Calculations on a superlattice of alternating (110) layers of perovskite BaTiO₃ and BaSnO₃ (3 and 1 cation planes in turn, stress-free, space group Pmm2, pseudocubic axes a ≤ b, single domain at 0 K and fixed strain) with DFT (PBEsol) (remark: the same calculation in r2SCAN+rVV10 missed its lab check; the cell is polar, so this may be a frozen ferroelectric's response) yield a k value normal to the layers between fields of ±1 MV/cm of 70.8, a P(1 MV/cm) − P(0) normal to the layers of 6.18 μC/cm² and an energy storage density at 1 MV/cm perpendicular to the layers of 3.04 J/cm³. Calculations on perovskite-type SrZrO₃ with 1 Zr atom and 2 O atoms removed from a cell of 8 formula units (minimum-energy configuration among those sampled, fully optimized, P1 symmetry, a ≤ b ≤ c in pseudocubic notation, monodomain, clamped-cell response at 0 K) with DFT-LDA (remark: not checked against measurements; the perovskite cell is partly reconstructed) yield a secant permittivity along c between ±1 MV/cm of 22.2, a P(1 MV/cm) − P(0) along c in the stiffer sense of 1.87 μC/cm², a charged energy density at 1 MV/cm along c, in the less polarisable sense of 0.94 J/cm³, a ΔP_c at 1 MV/cm (E ∥ c, softer sense) of 1.88 μC/cm² and a dielectric energy storage density at 1 MV/cm along the more polarizable of the +c and −c directions of 0.94 J/cm³. Calculations on rutile-structured TiO₂ with W-for-Ti substitutions and Ti vacancies (2 and 1, respectively, per 16 f.u.) (lowest arrangement found, stress-free, space group Fmmm, the ideal rutile cell's axes a ≤ b, single domain at 0 K and fixed strain) with DFT-LDA (remark: the same calculation in r2SCAN+rVV10 missed its lab check; functionals disagree on whether it's polar; undoped rutile TiO2 comes out much too soft) yield a secant permittivity along c between ±1 MV/cm of 191, a field-induced polarization at 1 MV/cm along the c axis of 16.85 μC/cm² and a stored energy density U under an electric field of 1 MV/cm along c of 7.11 J/cm³. Calculations on NaTaO₃ perovskite ((110) film at +2% biaxial strain, space group Pna21, pseudocubic axes a ≤ b, single domain at 0 K and fixed strain) with DFT-LDA (remark: the same calculation in r2SCAN+rVV10 missed its lab check; functionals disagree on how polar it is; the cell is polar, so this may be a frozen ferroelectric's response; the soft mode is very sensitive to the pseudopotentials) yield an out-of-plane dielectric constant between fields of ±1 MV/cm of 93.9, a P_ind normal to the film (E = 1 MV/cm) of 8.22 μC/cm² and an out-of-plane W_st at 1 MV/cm of 4.02 J/cm³. With r²SCAN+rVV10 with PBEsol's Born charges and ε∞, we obtain for perovskite BaTiO3 with 1 La for Ba and 1 Sc for Ti in 8 formula units (one quasi-random cell, stress-free, space group R3m, pseudocubic axes a ≤ b ≤ c, single domain at 0 K and fixed strain) (remark: this method missed its lab check; the cell is polar, so this may be a frozen ferroelectric's response) a secant permittivity along c between ±1 MV/cm of 57.2, a P(1 MV/cm) − P(0) along c in the stiffer sense of 4.11 μC/cm², a charged energy density at 1 MV/cm along c, in the less polarisable sense of 1.97 J/cm³, a ΔP_c at 1 MV/cm (E ∥ c, softer sense) of 5.85 μC/cm² and a dielectric energy storage density at 1 MV/cm along the more polarizable of the +c and −c directions of 3.20 J/cm³. With r²SCAN+rVV10 with PBEsol's Born charges and ε∞, we obtain for BaZrO₃ (perovskite, 8 f.u.) with Sc-for-Zr substitution (×2) and O vacancy (×1) (most stable ordering found, relaxed to zero stress, space group P4/mmm, pc axes ordered a ≤ b ≤ c, single domain at 0 K, clamped lattice) (remark: not checked against measurements; functionals disagree on whether it's polar; its symmetry isn't settled) a secant permittivity along c between ±1 MV/cm of 42.8, a field-induced polarization at 1 MV/cm along the c axis of 3.70 μC/cm² and a stored energy density U under an electric field of 1 MV/cm along c of 1.84 J/cm³. With r²SCAN+rVV10 with PBEsol's Born charges and ε∞, we obtain for perovskite PbTiO3 ((111) film at 0% biaxial strain, space group Cm, pseudocubic axes a ≤ b ≤ c, single domain at 0 K and fixed strain) (remark: this method missed its lab check; the cell is polar, so this may be a frozen ferroelectric's response) an out-of-plane dielectric constant between fields of ±1 MV/cm of 187, an induced polarization along the film normal at E = 1 MV/cm (stiffer bias polarity) of 11.92 μC/cm² and an ESD (1 MV/cm, field normal to film, stiffer sense) of 5.36 J/cm³. Calculations on perovskite CaTiO3 with 1 Sc for Ti and 1 Ta for Ti in 8 formula units (lowest arrangement found, stress-free, space group P1, pseudocubic axes a ≤ b ≤ c, single domain at 0 K and fixed strain) with r²SCAN+rVV10 with PBEsol's Born charges and ε∞ (remark: this method missed its lab check; functionals disagree on how polar it is; the cell is polar, so this may be a frozen ferroelectric's response; r2SCAN+rVV10 overestimates undoped CaTiO3's permittivity) yield a secant permittivity along a between ±1 MV/cm of 130, a P_ind at 1 MV/cm along the less polarizable of +a and −a of 8.33 μC/cm², an energy-storage density W at E = 1 MV/cm (E ∥ a, stiffer sense) of 3.76 J/cm³, an induced polarization along the a axis at 1 MV/cm for the softer field polarity of 14.51 μC/cm² and an energy stored per unit volume at 1 MV/cm along a, in the more easily polarised sense of 5.44 J/cm³. Calculations on anatase TiO₂ co-doped with 1 Er on Ti and 1 F on O sites per 16 formula units (lowest-energy configuration found, zero stress, SG Pm, ideal anatase axes a ≤ b, single-domain, 0 K, strain held fixed) with DFT (PBEsol) (remark: the same calculation in r2SCAN+rVV10 missed its lab check; functionals disagree on whether it's polar; seems to include a switch that may be irreversible; the cell is polar, so this may be a frozen ferroelectric's response) yield a large-signal ε_r (E ∥ b, ±1 MV/cm) of 93.7, an induced polarization ΔP_b at 1 MV/cm (E ∥ b, polarity with the weaker response) of 5.81 μC/cm², a stored energy density at 1 MV/cm along the b axis for the stiffer field polarity of 2.84 J/cm³, a change in polarization on applying 1 MV/cm along the softer of the ±b directions of 10.61 μC/cm² and a stored energy density U under an electric field of 1 MV/cm in the more polarizable sense along b of 3.05 J/cm³. With DFT-LDA, we obtain for BiAlO₃ perovskite (single-domain R3c phase at 0 K, strain fixed at the stress-free geometry, pseudocubic a ≤ b ≤ c) (remark: not checked against measurements; the cell is polar, so this may be a frozen ferroelectric's response) a large-signal ε_r (E ∥ b, ±1 MV/cm) of 55.5, an induced polarization ΔP_b at 1 MV/cm (E ∥ b, polarity with the weaker response) of 4.47 μC/cm², a stored energy density at 1 MV/cm along the b axis for the stiffer field polarity of 2.18 J/cm³, a change in polarization on applying 1 MV/cm along the softer of the ±b directions of 5.17 μC/cm² and a stored energy density U under an electric field of 1 MV/cm in the more polarizable sense along b of 2.66 J/cm³. Calculations on a superlattice of alternating (001) layers of perovskite CaTiO₃ and CaZrO₃ (alternating 1 and 1 cation layers, zero stress, P21, pseudocubic a ≤ b, monodomain at 0 K, clamped) with DFT-LDA (remark: the same calculation in r2SCAN+rVV10 missed its lab check; the cell is polar, so this may be a frozen ferroelectric's response; r2SCAN+rVV10 overestimates undoped CaTiO3's permittivity) yield a k value normal to the layers between fields of ±1 MV/cm of 45.6, a P(1 MV/cm) − P(0) normal to the layers of 3.95 μC/cm² and an energy storage density at 1 MV/cm perpendicular to the layers of 1.98 J/cm³. With DFT (PBEsol), we obtain for Pb-substituted Ruddlesden-Popper Sr₅Ti₄O₁₃ (2 Pb on Sr sites per 2 f.u.) (most stable configuration found, fully relaxed (zero stress), space group P-1, RP cell axes ordered a ≤ b, single domain, clamped, 0 K) (remark: the same calculation in r2SCAN+rVV10 missed its lab check) a secant permittivity along a between ±1 MV/cm of 183, a P_a(1 MV/cm) − P_a(0) of 16.14 μC/cm² and an energy storage density at 1 MV/cm along the a axis of 5.50 J/cm³. Calculations on an anatase cell of 16 TiO₂ units with 1 Lu and 1 Ta occupying Ti positions (lowest-energy configuration found, zero stress, SG Pm, ideal anatase axes a ≤ b, single-domain, 0 K, strain held fixed) with r²SCAN+rVV10 with PBEsol's Born charges and ε∞ (remark: this method missed its lab check; the cell is polar, so this may be a frozen ferroelectric's response) yield a large-signal ε_r (E ∥ b, ±1 MV/cm) of 69.7, an induced polarisation along the b axis at 1 MV/cm of 6.08 μC/cm² and a stored energy density at 1 MV/cm along the b axis of 2.89 J/cm³. With r²SCAN+rVV10 with PBEsol's Born charges and ε∞, we obtain for perovskite BaTiO3 with 1 Ca for Ba and 1 Zr for Ti in 8 formula units (one quasi-random cell, stress-free, space group R3m, pseudocubic axes a ≤ b ≤ c, single domain at 0 K and fixed strain) (remark: this method missed its lab check; the cell is polar, so this may be a frozen ferroelectric's response) a secant permittivity along c between ±1 MV/cm of 51.8, a P(1 MV/cm) − P(0) along c in the stiffer sense of 3.95 μC/cm², a charged energy density at 1 MV/cm along c, in the less polarisable sense of 1.93 J/cm³, a ΔP_c at 1 MV/cm (E ∥ c, softer sense) of 5.04 μC/cm² and a dielectric energy storage density at 1 MV/cm along the more polarizable of the +c and −c directions of 2.69 J/cm³. Calculations on the Ba₅Ti₄O₁₃ member of the Ruddlesden-Popper homologous series (stress-free, space group Fmm2, the ideal Ruddlesden-Popper cell's axes a ≤ b, single domain at 0 K and fixed strain) with DFT (PBEsol) (remark: the same calculation in r2SCAN+rVV10 missed its lab check; seems to include a switch that may be irreversible; the cell is polar, so this may be a frozen ferroelectric's response) yield a large-signal ε_r (E ∥ b, ±1 MV/cm) of 152, an induced polarization ΔP_b at 1 MV/cm (E ∥ b, polarity with the weaker response) of 3.96 μC/cm², a stored energy density at 1 MV/cm along the b axis for the stiffer field polarity of 1.87 J/cm³, a change in polarization on applying 1 MV/cm along the softer of the ±b directions of 22.84 μC/cm² and a stored energy density U under an electric field of 1 MV/cm in the more polarizable sense along b of 8.97 J/cm³. Calculations on rutile TiO₂:Zn (1 Zn_Ti + 1 Zn_i per 16 f.u.) (clamped single-domain crystal at 0 K, lowest-energy atomic arrangement found, optimized at zero stress, space group Cm, referred to ideal rutile axes a ≤ b) with DFT-LDA (remark: the same calculation in r2SCAN+rVV10 missed its lab check; the rutile cell can't hold a distortion that may lower it; undoped rutile TiO2 comes out much too soft) yield a secant permittivity along c between ±1 MV/cm of 146, a field-induced polarization at 1 MV/cm along the c axis of 12.84 μC/cm² and a stored energy density U under an electric field of 1 MV/cm along c of 6.34 J/cm³. With DFT-LDA, we obtain for perovskite BaTiO₃:La,Sc (2 La_Ba + 2 Sc_Ti per 8 f.u.) (one SQS cell, no residual stress, Cm, pseudocubic axes a ≤ b ≤ c, single domain, 0 K, strain held fixed) (remark: the same calculation in r2SCAN+rVV10 missed its lab check; seems to include a switch that may be irreversible; the cell is polar, so this may be a frozen ferroelectric's response) a secant permittivity along a between ±1 MV/cm of 230, a P_ind at 1 MV/cm along the less polarizable of +a and −a of 7.45 μC/cm², an energy-storage density W at E = 1 MV/cm (E ∥ a, stiffer sense) of 3.35 J/cm³, an induced polarization along the a axis at 1 MV/cm for the softer field polarity of 33.12 μC/cm² and an energy stored per unit volume at 1 MV/cm along a, in the more easily polarised sense of 4.93 J/cm³. Calculations on Bi/K co-doped perovskite BaZrO₃ (1 Bi_Ba + 1 K_Ba per 8 f.u.) (0 K clamped monodomain response, lowest-energy atomic arrangement found, zero-stress geometry in Pm, axes a_pc ≤ b_pc ≤ c_pc) with DFT (PBEsol) (remark: not checked against measurements; the cell is polar, so this may be a frozen ferroelectric's response) yield a secant permittivity along a between ±1 MV/cm of 45.7, a P_a(1 MV/cm) − P_a(0) of 3.95 μC/cm² and an energy storage density at 1 MV/cm along the a axis of 1.98 J/cm³. With r²SCAN+rVV10 with PBEsol's Born charges and ε∞, we obtain for the Ba₅Hf₄O₁₃ member of the Ruddlesden-Popper homologous series (σ = 0, SG I4/mmm, aristotype RP axes with a ≤ b, single-domain, T = 0 K, constant strain) (remark: not checked against measurements) a large-signal ε_r (E ∥ b, ±1 MV/cm) of 32.5, an induced polarisation along the b axis at 1 MV/cm of 2.79 μC/cm² and a stored energy density at 1 MV/cm along the b axis of 1.38 J/cm³. Calculations on Ruddlesden-Popper Sr5Hf4O13 (stress-free, space group Cmc21, the ideal Ruddlesden-Popper cell's axes a ≤ b, single domain at 0 K and fixed strain) with DFT-LDA (remark: not checked against measurements) yield a large-signal ε_r (E ∥ b, ±1 MV/cm) of 26.6, an induced polarization ΔP_b at 1 MV/cm (E ∥ b, polarity with the weaker response) of 2.26 μC/cm², a stored energy density at 1 MV/cm along the b axis for the stiffer field polarity of 1.13 J/cm³, a change in polarization on applying 1 MV/cm along the softer of the ±b directions of 2.28 μC/cm² and a stored energy density U under an electric field of 1 MV/cm in the more polarizable sense along b of 1.14 J/cm³.